DFT results

Crystal  Symmetry  System  Method  Result
Ta2NbWMo2N4  Amm2  -  PBEsol  K0 338 GPa
CaGeSi  P-6m2  -  r2SCAN  median-to-maximum ratio of the plasma frequencies along the three principal axes 1; integrated solar absorptance A_sol of an optically flat surface 33 %; daylight transmittance at a film thickness of 10 nm 37 %; LSPR quality factor −ε′/ε″ (λ = 555 nm) 1.06; spectral reflectance at 555 nm 57 %; reflectance contrast between polarisations at 555 nm 57 points
monoclinic ZnAl3GeN5  P21, No. 4  -  r2SCAN  electronic part of the relative permittivity (εel) 4.66; lowest zone-center optical phonon frequency 109 1/cm; maximum phonon frequency ω_max at Γ (with NAC) 882 1/cm; average frequency of the IR-active modes 580 1/cm
tetragonal NbMo4Ge10  I4/mmm, No. 139  -  r2SCAN  density ρ 8.71 g/cm3; decomposition energy (negative if stable) 55 meV per atom; energy of cohesion 4.63 eV per atom; D(EF) 0.19 per eV per atom
Cd2Sn2GeTe3Se2  R3m  -  r²SCANh  magnetic moment 0.00 μ_B/atom
double perovskite Sr2YBiO6  -  -  r2SCAN  dE_g/dT near 300 K (fixed lattice, r2SCAN phonons) -0.868 meV/K
rhombohedral Ge3Ir2Te3  R-3, No. 148  -  r2SCAN  calculated lowest direct bandgap 0.86 eV
Hf3Co3SnSb2  Imm2  double counting: fixed, bands: r2scan, kelvin: 600, wavelength: 5000  r²SCAN+DMFT at 600 K with no U on the anions and a fixed double counting, paramagnetic, from the conductivity under 0.5 eV  plasma energy from the DMFT conductivity integrated up to 0.5 eV 2.58 eV